First-principles data

tetragonal AlPt3 [No. 127]
functional: HSE06
theoretical band gap: 0.0 eV